Calculated properties

At the r2SCAN level, Ba2Pd3ZnGa4 (P-4m2) shows a plasma frequency of 4.22 eV, a rms Fermi velocity of 5.30 ×10⁵ m/s, a resistivity times mean free path of 15.3 ×10⁻¹⁶ Ω m², a lowest plasma frequency of 2.95 eV, a highest plasma frequency of 4.73 eV and a resistivity times mean free path along best axis of 12.0 ×10⁻¹⁶ Ω m².
According to r2SCAN, AlCo2Y2 (Immm) has a plasma frequency of 3.43 eV, a rms Fermi velocity of 4.65 ×10⁵ m/s, a resistivity times mean free path of 21.0 ×10⁻¹⁶ Ω m², a lowest plasma frequency of 2.76 eV, a highest plasma frequency of 4.43 eV and a resistivity times mean free path along best axis of 12.9 ×10⁻¹⁶ Ω m².
At the r2SCAN level, Au6Ca2Ge (P-3m1) shows a plasma frequency of 5.10 eV, a rms Fermi velocity of 8.06 ×10⁵ m/s, a resistivity times mean free path of 16.0 ×10⁻¹⁶ Ω m², a lowest plasma frequency of 4.07 eV, a highest plasma frequency of 5.55 eV and a resistivity times mean free path along best axis of 13.9 ×10⁻¹⁶ Ω m².
According to r2SCAN+rVV10, Y8As3PSe3 (R-3m) has a plasma frequency of 2.85 eV, a rms Fermi velocity of 3.94 ×10⁵ m/s, a resistivity times mean free path of 27.4 ×10⁻¹⁶ Ω m², a lowest plasma frequency of 2.81 eV, a highest plasma frequency of 2.93 eV and a resistivity times mean free path along best axis of 26.6 ×10⁻¹⁶ Ω m².
According to r2SCAN, Sc12C5N (C2/m) has a plasma frequency of 1.73 eV, a rms Fermi velocity of 2.23 ×10⁵ m/s, a resistivity times mean free path of 38.3 ×10⁻¹⁶ Ω m², a lowest plasma frequency of 0.69 eV, a highest plasma frequency of 2.06 eV and a resistivity times mean free path along best axis of 27.0 ×10⁻¹⁶ Ω m².
At the r2SCAN level, AgPdRh2Mg4 (R-3m) shows a plasma frequency of 5.52 eV, a rms Fermi velocity of 8.62 ×10⁵ m/s, a resistivity times mean free path of 15.0 ×10⁻¹⁶ Ω m², a lowest plasma frequency of 5.51 eV, a highest plasma frequency of 5.53 eV and a resistivity times mean free path along best axis of 14.9 ×10⁻¹⁶ Ω m².
At the r2SCAN level, SnInLi2 (Pmmn) shows a plasma frequency of 5.89 eV, a rms Fermi velocity of 10.9 ×10⁵ m/s, a resistivity times mean free path of 16.6 ×10⁻¹⁶ Ω m², a lowest plasma frequency of 4.61 eV, a highest plasma frequency of 7.54 eV and a resistivity times mean free path along best axis of 11.5 ×10⁻¹⁶ Ω m².
According to r2SCAN, Sn2Au2Mg5 (Cmce) has a plasma frequency of 4.30 eV, a rms Fermi velocity of 7.07 ×10⁵ m/s, a resistivity times mean free path of 20.2 ×10⁻¹⁶ Ω m², a lowest plasma frequency of 3.79 eV, a highest plasma frequency of 4.84 eV and a resistivity times mean free path along best axis of 16.3 ×10⁻¹⁶ Ω m².
At the r2SCAN level, PdIrLaGe2 (P4/nmm) shows a plasma frequency of 4.37 eV, a rms Fermi velocity of 5.18 ×10⁵ m/s, a resistivity times mean free path of 13.8 ×10⁻¹⁶ Ω m², a lowest plasma frequency of 2.72 eV, a highest plasma frequency of 5.00 eV and a resistivity times mean free path along best axis of 10.7 ×10⁻¹⁶ Ω m².
According to r2SCAN, AlIn8Ca2 (P4/mmm) has a plasma frequency of 5.90 eV, a rms Fermi velocity of 9.05 ×10⁵ m/s, a resistivity times mean free path of 13.7 ×10⁻¹⁶ Ω m², a lowest plasma frequency of 5.52 eV, a highest plasma frequency of 6.07 eV and a resistivity times mean free path along best axis of 13.6 ×10⁻¹⁶ Ω m².
According to r2SCAN, ordered Hf2Sn0.5Ge0.5 (P4/mcc) has a plasma frequency of 3.37 eV, a rms Fermi velocity of 5.00 ×10⁵ m/s, a resistivity times mean free path of 23.2 ×10⁻¹⁶ Ω m², a lowest plasma frequency of 2.60 eV, a highest plasma frequency of 4.54 eV and a resistivity times mean free path along best axis of 13.8 ×10⁻¹⁶ Ω m².
At the r2SCAN level, Zn3RbF9 (P6/mmm) shows a plasma frequency of 2.63 eV, a rms Fermi velocity of 3.19 ×10⁵ m/s, a resistivity times mean free path of 23.1 ×10⁻¹⁶ Ω m², a lowest plasma frequency of 2.34 eV, a highest plasma frequency of 3.14 eV and a resistivity times mean free path along best axis of 16.4 ×10⁻¹⁶ Ω m².
According to r2SCAN, PdPt2Ga2 (C2/m) has a plasma frequency of 6.48 eV, a rms Fermi velocity of 10.2 ×10⁵ m/s, a resistivity times mean free path of 12.3 ×10⁻¹⁶ Ω m², a lowest plasma frequency of 5.10 eV, a highest plasma frequency of 8.00 eV and a resistivity times mean free path along best axis of 8.12 ×10⁻¹⁶ Ω m².
According to r2SCAN, La2IrSn (Cmcm) has a plasma frequency of 3.39 eV, a rms Fermi velocity of 5.20 ×10⁵ m/s, a resistivity times mean free path of 24.9 ×10⁻¹⁶ Ω m², a lowest plasma frequency of 1.98 eV, a highest plasma frequency of 4.28 eV and a resistivity times mean free path along best axis of 19.4 ×10⁻¹⁶ Ω m².
At the r2SCAN+rVV10 level, HgH (Fddd) shows a plasma frequency of 1.51 eV, a rms Fermi velocity of 4.74 ×10⁵ m/s, a resistivity times mean free path of 127 ×10⁻¹⁶ Ω m², a lowest plasma frequency of 0.06 eV, a highest plasma frequency of 2.21 eV and a resistivity times mean free path along best axis of 62.4 ×10⁻¹⁶ Ω m².
According to r2SCAN, Ni4YCa (F-43m) has a plasma frequency of 3.58 eV, a rms Fermi velocity of 2.71 ×10⁵ m/s, a resistivity times mean free path of 11.4 ×10⁻¹⁶ Ω m² and a spin polarisation of current of -12 %.
At the r2SCAN level, Zn2Zr2Hf (P4/mbm) shows a plasma frequency of 3.50 eV, a rms Fermi velocity of 2.72 ×10⁵ m/s, a resistivity times mean free path of 12.4 ×10⁻¹⁶ Ω m², a lowest plasma frequency of 2.57 eV, a highest plasma frequency of 4.85 eV and a resistivity times mean free path along best axis of 6.94 ×10⁻¹⁶ Ω m².
According to r2SCAN, Cd6ZrSc (P-6m2) has a plasma frequency of 3.61 eV, a rms Fermi velocity of 5.20 ×10⁵ m/s, a resistivity times mean free path of 21.3 ×10⁻¹⁶ Ω m², a lowest plasma frequency of 3.47 eV, a highest plasma frequency of 3.67 eV and a resistivity times mean free path along best axis of 20.2 ×10⁻¹⁶ Ω m².
According to r2SCAN, Ir6Rh5Fe (Immm) has a plasma frequency of 4.11 eV, a rms Fermi velocity of 2.89 ×10⁵ m/s, a resistivity times mean free path of 9.49 ×10⁻¹⁶ Ω m², a lowest plasma frequency of 3.55 eV, a highest plasma frequency of 4.44 eV and a resistivity times mean free path along best axis of 8.33 ×10⁻¹⁶ Ω m².
According to r2SCAN, ZrNiCuAl (P63mc) has a plasma frequency of 2.98 eV, a rms Fermi velocity of 3.18 ×10⁵ m/s, a resistivity times mean free path of 19.6 ×10⁻¹⁶ Ω m², a lowest plasma frequency of 2.03 eV, a highest plasma frequency of 3.35 eV and a resistivity times mean free path along best axis of 16.0 ×10⁻¹⁶ Ω m².
At the r2SCAN level, BiPt8Sr3 (R3m) shows a plasma frequency of 3.20 eV, a rms Fermi velocity of 3.88 ×10⁵ m/s, a resistivity times mean free path of 19.8 ×10⁻¹⁶ Ω m², a lowest plasma frequency of 2.79 eV, a highest plasma frequency of 3.39 eV and a resistivity times mean free path along best axis of 18.3 ×10⁻¹⁶ Ω m².
According to r2SCAN, TiV8Mo3 (P3m1) has a plasma frequency of 3.13 eV, a rms Fermi velocity of 3.11 ×10⁵ m/s, a resistivity times mean free path of 16.1 ×10⁻¹⁶ Ω m², a lowest plasma frequency of 2.07 eV, a highest plasma frequency of 3.55 eV and a resistivity times mean free path along best axis of 12.9 ×10⁻¹⁶ Ω m².
At the r2SCAN level, AlB2-type uranium diboride shows a plasma frequency of 4.76 eV, a rms Fermi velocity of 3.90 ×10⁵ m/s, a resistivity times mean free path of 9.39 ×10⁻¹⁶ Ω m², a lowest plasma frequency of 4.44 eV, a highest plasma frequency of 4.91 eV and a resistivity times mean free path along best axis of 9.06 ×10⁻¹⁶ Ω m².
According to r2SCAN+rVV10, Sn3Bi (Fm-3m) has a plasma frequency of 10.36 eV, a rms Fermi velocity of 14.4 ×10⁵ m/s and a resistivity times mean free path of 6.76 ×10⁻¹⁶ Ω m².